DFT results

1. clean Ru(0001) surface, C atom (in C14H18Ru; bonded to 3 H and C; one of 2 alike) of reacted Ru(EtCp)2 (rearranged), coverage 0.99 × 10¹⁴ cm⁻²: PBEsol ΔSCF on r2SCAN+rVV10 geometries (remark: not checked against measurements; other products may be lower; the hole is probably overscreened in this small cell; a charge-transfer final state, so the main line may lie higher) core-level C 1s binding-energy shift (relative to C bonded to 3 H and C in gaseous Ru(EtCp)2, after adding the adsorbate-free surface's work function) 0.25 eV
2. fluorinated (001)-oriented m-HfO₂ slab with 7.6 bridge-bonded F atoms per nm², C atom (bonded to H, N and C; one of 2 alike) of intact adsorbed pyridine, coverage 0.95 × 10¹⁴ cm⁻²: PBEsol ΔSCF on r2SCAN+rVV10 geometries (remark: not checked against measurements; one of several forms of this termination; the surface is metastable, as it has a lower form) C 1s CLBE shift referenced to the C bonded to H, N and C in the free pyridine molecule 0.31 eV
3. α-cristobalite SiO₂(101) with 4.9 Q³ silanols/nm², C atom (in C12H31GaN3; bonded to 2 H, N and C; C-N 1.47 Å, C-C 1.52 Å; one of 4 alike) of reacted Ga(NEt2)3 (turned into C12H31GaN3 (with H from the slab, on O)), coverage 0.61 × 10¹⁴ cm⁻²: HSE06 ΔSCF on r2SCAN+rVV10 geometries (remark: not checked against measurements; other products may be lower) core-level C 1s binding-energy shift (relative to C bonded to 2 H, N and C in gaseous Ga(NEt2)3) 0.19 eV
4. clean Cu(100) surface, C atom (bonded to O and 2 C, and to Cu of the surface; C-O 1.44 Å, C-C 1.47 to 1.51 Å, C-surface Cu 2.00 Å) of intact adsorbed hexafluoroacetylacetone (enol), coverage 0.99 × 10¹⁴ cm⁻²: r2SCAN ΔSCF on r2SCAN+rVV10 geometries (remark: not checked against measurements) core-level C 1s binding-energy shift (relative to C bonded to O and 2 C in gaseous Hhfac, 1.31, 1.36 and 1.52 Å from its heavy neighbours, after adding the adsorbate-free surface's work function) -4.33 eV, initial-state part of the C 1s shift (relative to C bonded to O and 2 C in gaseous Hhfac, 1.31, 1.36 and 1.52 Å from its heavy neighbours, after adding the adsorbate-free surface's work function) -1.35 eV, final-state (screening) part of the C 1s shift (relative to C bonded to O and 2 C in gaseous Hhfac, 1.31, 1.36 and 1.52 Å from its heavy neighbours, after adding the adsorbate-free surface's work function) -2.98 eV